Calculated properties

In5AlP5Bi (P3m1, trigonal) was studied in PET-OMAD-S (machine-learned potential), where its elastic tensor component C44 equals 18.78 GPa, its νH equals 0.334, its longitudinal sound velocity vl (polycrystalline) equals 4.182 km s⁻¹, its transverse elastic wave velocity in the polycrystal equals 2.090 km s⁻¹ and its Debye temperature ΘD from the average sound velocity equals 235.1 K.